Computed values

We ran PET-MAD-S 1.6 (machine-learned potential) on Y3AlN (Cmcm) and found that its formation energy is -0.98 eV atom⁻¹.
We ran HSE on CaNiCN (P4/nmm) (remark: doubtful: it includes the strain energy of another functional's geometry) and found that its formation energy is -0.44 eV atom⁻¹.
We ran LDA on N8Nb5Ta3 (P3m1) (remark: doubtful: it includes the strain energy of another functional's geometry) and found that its formation energy is -1.56 eV atom⁻¹.
When Au4Cu2Zn3 (C2/m) is calculated with r2SCAN+SOC (remark: doubtful: it includes the strain energy of another functional's geometry), the formation energy is -0.16 eV atom⁻¹.
When SrScAgSSe2 (Cmcm) is calculated with MS1 (remark: doubtful: it includes the strain energy of another functional's geometry), the formation energy is -1.52 eV atom⁻¹.
We ran GGA-PBEsol on AgBi2ClS3 (P21/m) and found that its formation energy is -0.47 eV atom⁻¹.
When AlBa2Zn2 (C2/m) is calculated with r2SCAN+SOC (remark: doubtful: it includes the strain energy of another functional's geometry), the formation energy is -0.20 eV atom⁻¹.
When GaLa2NiSi2 (Imm2) is calculated with r²SCAN (remark: doubtful: it includes the strain energy of another functional's geometry), the formation energy is -0.80 eV atom⁻¹.
We ran LDA on BaCaMg2Bi4 (Imma) (remark: doubtful: it includes the strain energy of another functional's geometry) and found that its formation energy is -0.62 eV atom⁻¹.
When Bi2PSbSn2Zn2 (P1) is calculated with PET-OMAD-S (machine-learned potential), the formation energy is 0.02 eV atom⁻¹.
When Hf2N2Se (Immm) is calculated with SevenNet-l3i5 (machine-learned potential), the formation energy is -1.67 eV atom⁻¹.
We ran GGA-PBEsol on AuMgRbTe2 (Cmme) and found that its formation energy is -0.69 eV atom⁻¹.
When Al8N4As3P (Cm) is calculated with r²SCAN, the formation energy is -0.81 eV atom⁻¹.
We ran optB88-vdW on InPtY2 (P4/mmm) (remark: doubtful: it includes the strain energy of another functional's geometry) and found that its formation energy is -0.92 eV atom⁻¹.
We ran GGA-PBEsol on Co6FeMnNi6 (P-6) and found that its formation energy is -0.03 eV atom⁻¹.
We ran MACE-MPA-0 (machine-learned potential) on Al3InMo2Sc (Fmm2) and found that its formation energy is -0.23 eV atom⁻¹.
We ran PET-OMat-S (machine-learned potential) on Au2CuSr (R-3m) and found that its formation energy is -0.48 eV atom⁻¹.
We ran SG4 on CuSeTeTi6 (P-6) and found that its formation energy is -0.53 eV atom⁻¹.
When RbSe3 (P-1) is calculated with MS-B86bl (remark: doubtful: it includes the strain energy of another functional's geometry), the formation energy is -0.52 eV atom⁻¹.
When Rb8Pt2As3P (Cm) is calculated with GGA-PBEsol, the formation energy is -0.33 eV atom⁻¹.
When AlGaIn4P3Sb3 (Pmm2) is calculated with GGA-PBEsol, the formation energy is -0.16 eV atom⁻¹.
When wolframite-type O4ScTa is calculated with GGA-PBEsol, the formation energy is -3.29 eV atom⁻¹.
When Mo6TaTi2 (C2/m) is calculated with PET-MAD-S 1.6 (machine-learned potential), the formation energy is -0.10 eV atom⁻¹.
When BaBr2H4O2 (C2/c) is calculated with r2SCAN+D3(BJ)-ATM, the formation energy is -1.65 eV atom⁻¹. In the lab, it shows a formation enthalpy of -1365 kJ/mol (monoclinic, 298 K).
We ran HSE on AgCuNiSn (R-3m) (remark: doubtful: it includes the strain energy of another functional's geometry) and found that its formation energy is -0.03 eV atom⁻¹.
We ran WC on Ba6HfO8 (Fm-3m) (remark: doubtful: it includes the strain energy of another functional's geometry) and found that its formation energy is -2.96 eV atom⁻¹.
We ran SevenNet-l3i5 (machine-learned potential) on Ag3Co4Ir (P3m1) and found that its formation energy is 0.16 eV atom⁻¹.
When FeMn2 (C2/m) is calculated with SevenNet-0 (machine-learned potential), the formation energy is -0.01 eV atom⁻¹.
We ran GGA-PBEsol on Ba2Ge6SeTe7 (Cm) and found that its formation energy is -0.46 eV atom⁻¹.
When Cd4ZnSTe2Se2 (C2) is calculated with LDA (remark: doubtful: it includes the strain energy of another functional's geometry), the formation energy is -0.43 eV atom⁻¹.
When Cr2Mn3RbS8 (C2/m) is calculated with GGA-PBEsol, the formation energy is -0.76 eV atom⁻¹.
We ran rev-vdW-DF2 on Pb4SSe4Sn (C2/m) (remark: doubtful: it includes the strain energy of another functional's geometry) and found that its formation energy is -0.57 eV atom⁻¹.